Q: What does DFT-r2SCAN give for Hg substituting for Al (11-fold site) in Ba7Al13 [P-3m1, no. 164] (sublattice concentration 1/26)?
A: The substitution energy is -0.15 eV.

Task: estimate the DFT-HSE06 result for a neutral H interstitial in La2ScZn [P4mm] (32-atom cell, from the pure elements) (remark: doubtful: it includes the strain energy of another functional's geometry).
Answer: formation energy -0.88 eV

Q: What does rev-vdW-DF2 give for As substituting for S (site 1 of 3) in Hf2S3Se [P3m1, no. 156] (sublattice concentration 1/12) (remark: doubtful)?
A: The net spin moment of the cell is 0.292 μB and the largest spin moment on one atom is 0.070 μB.

Q: What does DFT (LDA) give for Sc2NiGa [P4/mmm, no. 123]?
A: The density of states within about 0.4 eV of the Fermi level is 0.670 states/eV per atom.